[DFT-PBEsol] HfWO4 [Pc], at 7.5 GPa: DOS near E_F (about ±0.4 eV) = 0.315 states/eV per atom
[r2SCAN+D3(BJ)] monoclinic Mg10GeBi [C2, no. 5], at 3 GPa: DOS near E_F (about ±0.4 eV) = 0.408 states/eV per atom
[DFT-r2SCAN] trigonal MoNbCN [P3m1, no. 156], P3m1 order with 62% unlike pairs: DOS near E_F (about ±0.4 eV) = 0.318 states/eV per atom
[DFT-r2SCAN] orthorhombic Sn2Cd3Mg3O8 [Pmm2, no. 25], on the lattice of Mg3Cd3Zn2O8: DOS near E_F (about ±0.4 eV) = 0.156 states/eV per atom
[SCAN] orthorhombic Pd2As [Cmc2_1, no. 36]: DOS near E_F (about ±0.4 eV) = 0.354 states/eV per atom
[DFT (LDA)] monoclinic TaSSe [C2, no. 5]: DOS near E_F (about ±0.4 eV) = 0.455 states/eV per atom
[MS2] orthorhombic Ni3Co2Si10 [Immm, no. 71], +0.75% shear strain between [100] and [001]: DOS near E_F (about ±0.4 eV) = 0.166 states/eV per atom
[DFT-PBEsol] Be12Cr [I4/mmm]: DOS near E_F (about ±0.4 eV) = 0.215 states/eV per atom, spin polarization near E_F = -3.35 %, largest on-site spin moment = 1.549 μB
[DFT-PBEsol] trigonal Zr6CN5 [P-3m1, no. 164]: DOS near E_F (about ±0.4 eV) = 0.309 states/eV per atom
[vdW-DF-cx] Ag5CuSn6 [P-3m1]: DOS near E_F (about ±0.4 eV) = 0.358 states/eV per atom
[DFT-PBEsol] Li2Fe3TeO8 [P63mc], +4.5% biaxial strain in the (0001) plane, other dimensions held: DOS near E_F (about ±0.4 eV) = 0.470 states/eV per atom, spin polarization near E_F = -47.29 %, largest on-site spin moment = 3.815 μB
[MS2] monoclinic VLiS2 [C2/m, no. 12]: DOS near E_F (about ±0.4 eV) = 0.378 states/eV per atom, largest on-site spin moment = 1.617 μB
[r2SCAN+SOC] monoclinic W3Hf3C5 [Cm, no. 8], +1.5% biaxial strain in the (001) plane: DOS near E_F (about ±0.4 eV) = 0.357 states/eV per atom
[DFT-PBEsol] monoclinic AlIn2NSb2 [C2/m, no. 12]: DOS near E_F (about ±0.4 eV) = 0.361 states/eV per atom
[rSCAN] trigonal Sn3Si3C4Ge2 [P3m1, no. 156], at 20 GPa: DOS near E_F (about ±0.4 eV) = 0.137 states/eV per atom
[DFT-PBE] hexagonal AlNbHfC [P-6m2, no. 187], P-6m2 order with 0% unlike pairs: DOS near E_F (about ±0.4 eV) = 0.378 states/eV per atom